Computed values

| crystal | system | theory | remark | electron energy at the ionization cross section maximum [eV] |
|---|---|---|---|---|
| gaseous GaMe2(NEtMe) | name: (ethylmethylamido)dimethylgallium | binary-encounter-Bethe (BEB) theory on G0W0 levels//ωB97X-D3(BJ) | not checked against measurements | 74 |
| gaseous SnMe3(CH2tBu) | name: trimethyl(neopentyl)tin | binary-encounter-Bethe (BEB) theory on G0W0 levels//ωB97X-D3(BJ) | not checked against measurements | 68 |